{"formula": "Ru at the Σ13 (510)[001] symmetric tilt grain boundary in bcc Mo", "case": "most stable site, one solute atom per 0.76 nm²", "xc": "DFT-r2SCAN", "distance from the Ru solute to the nearest Mo atom [Å]": 2.52, "Bader partial charge of the Ru impurity atom [e]": -0.88, "Voronoi atomic volume of segregated Ru [Å³]": 15.6}